Simulation summary

We ran rev-vdW-DF2 on NiSi2(111)-Si surface carrying an atomic Ni adlayer (1.15 nm² cell) (remark: not checked against measurements; the surface itself rearranges) and found that its mean formation energy per adsorbate (13.0 per nm², against Ni(s)) is -0.29 eV, its mean formation energy per adsorbate (15.6 per nm², against Ni(s)) is -0.30 eV, its mean formation energy per adsorbate (16.5 per nm², against Ni(s)) is -0.25 eV and its mean formation energy per adsorbate (18.2 per nm², against Ni(s)) is -0.17 eV.